Computed values

[r2SCAN on HSE06 geometries] alpha-quartz germanium dioxide (space group P3121, trigonal), Ge vacancy (VGe), charge -1, spin 1/2, about C1 symmetry, nucleus: Ge with 4 O at 1.74 to 1.77 Å, 1.77 Å from the atom with the most spin (remark: this charge is never the stable one): e²qQ/h of ⁷³Ge = 7.56 MHz, net spin within the atom's Voronoi cell = -0.009 electrons